Simulation summary

hydroxylated hexagonal La₂O₃(0001) surface at a coverage of 10.0 OH nm⁻², Br atom (bonded to 2 La of the surface; accepting 2 H bonds from O) of reacted HBr (split into Br (on La) and H (on O)), at a coverage of 0.83/nm² / r2SCAN ΔSCF on r2SCAN+rVV10 geometries (remark: not checked against measurements; one of several forms of this termination; the surface is metastable, as it has a lower form; other products may be lower) / Br 3d5/2 BE shift, initial-state part (reference: Br bonded to H in gas-phase HBr) -2.93 eV